Simulation summary

Crystal & Space group & System & Method & Remark & Result \\
\hline
hexagonal GdInO3 & - & Zr at the In position (Zr_In), 1 in 6 & r2SCAN meta-GGA & - & substitution energy -3.91 eV \\
γ-Ti3O5 & C2/c & W substituting for Ti (site 1 of 2), 4.17% W & r2SCAN meta-GGA & doubtful: a missing or small moment may come from starting with too little spin, or none & near-Fermi-level density of states (DOS, window half-width ≈ 0.4 eV) 0.621 states/eV per atom \\